Computed values

rVV10 run on GeBi3GaTe7 [P3m1] finished: electronic density of states near the Fermi level (within about 0.4 eV) = 0.310 states/eV per atom
r2SCAN meta-GGA run on ordered NbAs0.5P0.5 [Cm], -4.5% [100] uniaxial strain finished: electronic density of states near the Fermi level (within about 0.4 eV) = 0.231 states/eV per atom, strain energy Es = 23.39 meV atom⁻¹, uniaxial stress (tension positive) = -9.956 GPa